Simulation summary

Q: What does r²SCAN give for wz-Al0.75Sc0.25N with a cation-site Ga concentration of 16.7% (stress-free, one quasi-random Al28Sc12Ga8N48 cell, single domain) (remark: the same calculation in r2SCAN+rVV10 missed its lab check)?
A: The piezoelectric constant d33 is 11.7 pm/V, the piezoelectric constant d31 is -4.5 pm/V, the piezoelectric constant d15 is -2.6 pm/V and the piezoelectric constant d33,f of a clamped film (along c) is 7.43 pm/V.

Task: estimate the LDA result for polar orthorhombic (Pca21) Hf0.5Zr0.5O2 with Sc on 6.25% of the cation sites and Ta on 6.25% of the cation sites (stress-free, one quasi-random Hf14Zr14Sc2Ta2O64 cell, single domain, axis 1 the long one and 3 along the polarization as counted from fluorite) (remark: not checked against measurements).
Answer: piezoelectric constant d33 -2.8 pm/V, piezoelectric constant d31 -1.5 pm/V, piezoelectric constant d32 -2.2 pm/V, piezoelectric constant d15 -2.1 pm/V, piezoelectric constant d24 8.1 pm/V and piezoelectric constant d33,f of a clamped film (along c) -4.10 pm/V

Task: estimate the HSE06 result for polar orthorhombic (Pca21) ZrO2 with Nd on 12.5% of the cation sites and compensating vacancies on 3.12% of the O sites (stress-free, one quasi-random Zr28Nd4O62 cell, single domain, axis 1 the long one and 3 along the polarization as counted from fluorite) (remark: not checked against measurements; the polar phase is strongly distorted).
Answer: piezoelectric constant d33 0.6 pm/V, piezoelectric constant d31 -0.8 pm/V, piezoelectric constant d32 -1.5 pm/V, piezoelectric constant d15 2.8 pm/V, piezoelectric constant d24 11.1 pm/V and piezoelectric constant d33,f of a clamped film (along c) -0.10 pm/V

Task: estimate the LDA result for wurtzite-type Al0.67Sc0.33N containing Ge at 12.5% of cation sites and charge-balancing cation vacancies at 4.17% of cation sites (stress-free, one quasi-random Al24Sc16Ge6N48 cell, single domain) (remark: the same calculation in r2SCAN+rVV10 missed its lab check).
Answer: piezoelectric constant d33 22.1 pm/V, piezoelectric constant d31 -7.4 pm/V, piezoelectric constant d15 -3.2 pm/V and piezoelectric constant d33,f of a clamped film (along c) 13.23 pm/V

Q: What does LDA give for wurtzite GaN co-doped with Mg (12.5% of cation sites) and Mo (4.17% of cation sites) (stress-free, one quasi-random Ga40Mg6Mo2N48 cell, single domain) (remark: the same calculation in r2SCAN+rVV10 missed its lab check)?
A: The piezoelectric constant d33 is 4.5 pm/V, the piezoelectric constant d31 is -2.0 pm/V, the piezoelectric constant d15 is -3.4 pm/V and the piezoelectric constant d33,f of a clamped film (along c) is 3.22 pm/V.

Task: estimate the PBEsol result for Al- and V-codoped o-ZrO2 (Pca2₁), Al at 9.38% and V at 9.38% of the cation sublattice (stress-free, one quasi-random Zr26Al3V3O64 cell, single domain, axis 1 the long one and 3 along the polarization as counted from fluorite) (remark: not checked against measurements; uncertain, as one strain is very soft; functionals disagree widely).
Answer: piezoelectric constant d33 2.1 pm/V

Q: What does r²SCAN give for wurtzite AlN co-doped with Zn (12.5% of cation sites) and Ge (12.5% of cation sites) (stress-free, one quasi-random Al36Zn6Ge6N48 cell, single domain) (remark: the same calculation in r2SCAN+rVV10 missed its lab check)?
A: The piezoelectric constant d33 is 4.1 pm/V, the piezoelectric constant d31 is -1.8 pm/V, the piezoelectric constant d15 is -2.9 pm/V and the piezoelectric constant d33,f of a clamped film (along c) is 3.10 pm/V.

Task: estimate the PBEsol result for wurtzite-type GaN containing Hf at 6.25% of cation sites and charge-balancing cation vacancies at 2.08% of cation sites (stress-free, one quasi-random Ga44Hf3N48 cell, single domain) (remark: the same calculation in r2SCAN+rVV10 missed its lab check).
Answer: piezoelectric constant d33 3.6 pm/V, piezoelectric constant d31 -1.7 pm/V, piezoelectric constant d15 -3.5 pm/V and piezoelectric constant d33,f of a clamped film (along c) 2.67 pm/V

Task: estimate the r2SCAN+rVV10 result for wurtzite AlN with Ga on 33.3% of the cation sites (stress-free, one quasi-random Al32Ga16N48 cell, single domain) (remark: this method missed its lab check).
Answer: piezoelectric constant d33 3.9 pm/V, piezoelectric constant d31 -1.8 pm/V, piezoelectric constant d15 -3.0 pm/V and piezoelectric constant d33,f of a clamped film (along c) 2.99 pm/V

Q: What does PBEsol give for wurtzite Al0.75Sc0.25N with Ti on 12.5% of the cation sites and compensating vacancies on 4.17% of the cation sites (stress-free, one quasi-random Al28Sc12Ti6N48 cell, single domain) (remark: the same calculation in r2SCAN+rVV10 missed its lab check; uncertain, as one strain is very soft; functionals disagree widely)?
A: The piezoelectric constant d33 is 104.1 pm/V.

Task: estimate the r2SCAN+rVV10 result for polar orthorhombic (Pca21) Hf0.5Zr0.5O2 with N on 9.38% of the anion sites and compensating vacancies on 4.69% of the O sites (stress-free, one quasi-random Hf16Zr16O55N6 cell, single domain, axis 1 the long one and 3 along the polarization as counted from fluorite) (remark: not checked against measurements; a more distorted form of the stress-free polar phase is lower).
Answer: piezoelectric constant d33 -1.4 pm/V, piezoelectric constant d31 0.4 pm/V, piezoelectric constant d32 -1.9 pm/V, piezoelectric constant d15 0.6 pm/V, piezoelectric constant d24 8.3 pm/V and piezoelectric constant d33,f of a clamped film (along c) -1.93 pm/V

Task: estimate the r2SCAN+rVV10 result for ZrO2:(Ga,F) in the polar Pca2₁ phase, 12.5% cation-site Ga and 6.25% anion-site F (stress-free, one quasi-random Zr28Ga4O60F4 cell, single domain, axis 1 the long one and 3 along the polarization as counted from fluorite) (remark: not checked against measurements; uncertain, as one strain is very soft; functionals disagree widely).
Answer: piezoelectric constant d33 -1.3 pm/V

Task: estimate the r²SCAN result for wz-Ga0.75Sc0.25N with a cation-site Lu concentration of 2.08% (stress-free, one quasi-random Ga35Sc12LuN48 cell, single domain) (remark: the same calculation in r2SCAN+rVV10 missed its lab check).
Answer: piezoelectric constant d33 8.9 pm/V, piezoelectric constant d31 -3.6 pm/V, piezoelectric constant d15 -3.2 pm/V and piezoelectric constant d33,f of a clamped film (along c) 5.69 pm/V

Q: What does HSE06 give for wurtzite-phase ZnO with an uncompensated oxygen vacancy concentration of 2.08% of O sites (stress-free, Zn48O47 cell, single domain) (remark: not checked against measurements; may be wrong, to judge by measurements)?
A: The piezoelectric constant d33 is 9.4 pm/V, the piezoelectric constant d31 is -4.6 pm/V, the piezoelectric constant d15 is -9.2 pm/V and the piezoelectric constant d33,f of a clamped film (along c) is 5.15 pm/V.

Task: estimate the r2SCAN+rVV10 result for wurtzite GaN with Mg on 25% of the cation sites and Ge on 25% of the cation sites (stress-free, one quasi-random Ga24Mg12Ge12N48 cell, single domain) (remark: this method missed its lab check).
Answer: piezoelectric constant d33 3.9 pm/V, piezoelectric constant d31 -1.9 pm/V, piezoelectric constant d15 -3.4 pm/V and piezoelectric constant d33,f of a clamped film (along c) 2.87 pm/V

Q: What does HSE06 give for polar orthorhombic (Pca21) Hf0.5Zr0.5O2 with Y on 6.25% of the cation sites, Sc on 6.25% of the cation sites and compensating vacancies on 3.12% of the O sites (stress-free, one quasi-random Hf14Zr14Y2Sc2O62 cell, single domain, axis 1 the long one and 3 along the polarization as counted from fluorite) (remark: not checked against measurements; the polar phase is strongly distorted; functionals disagree widely)?
A: The piezoelectric constant d33 is 5.8 pm/V and the piezoelectric constant d33,f of a clamped film (along c) is 5.04 pm/V.